Simulation summary

r2SCAN molecular dynamics predicts that the recoil ejection of H2O from the surface of GaN(0001), with OH on three in four of the top Ga atoms and H2O on the rest (kick along the outward normal to the group H2O as a whole, which has 1 O-Ga bond to the surface and whose O lies 0.52 Å below the highest atom, 1.05 nm² cell at 0 K, one trajectory after a recoil of 2.574 eV) (remark: may be off, as the trajectory didn't conserve energy well) has a H2O restoring force (t = 10.3 fs) of 1.74 eV/Å, a H2O restoring force (t = 23.8 fs) of 0.91 eV/Å, a H2O restoring force (t = 38.8 fs) of 0.43 eV/Å, a H2O restoring force (t = 56.8 fs) of 0.37 eV/Å and a H2O restoring force (t = 76.3 fs) of 0.25 eV/Å.